{"formula": "CuClBr", "sg": "Cm", "case": "sheet, 5 layers", "xc": "PBE+D3(BJ)", "cleavage energy [J/m²]": 0.27}